crystal; symmetry; functional; result
NbAuAl; Cmcm; r2SCAN; electronic density of states near the Fermi level (within about 0.4 eV) 0.641 states/eV per atom
CuPt4; Fmmm, orthorhombic; r2SCAN; "electronic density of states near the Fermi level (within about 0.4 eV) 1.228 states/eV per atom; maximum phonon frequency at Γ (simulation cell) 226.4 1/cm"
Hf2Zr2Se5Te3; Pm; rVV10; "electronic density of states near the Fermi level (within about 0.4 eV) 0.224 states/eV per atom; maximum phonon frequency at Γ (simulation cell) 218.1 1/cm"
ordered La3Al1.5Ga0.5Ge; C2, monoclinic; PBEsol; "electronic density of states near the Fermi level (within about 0.4 eV) 0.951 states/eV per atom; maximum phonon frequency at Γ (simulation cell) 284.4 1/cm; excess enthalpy over a mechanical mixture of Amm2 La2AlGa and Amm2 La2AlGe -1.932 meV per atom"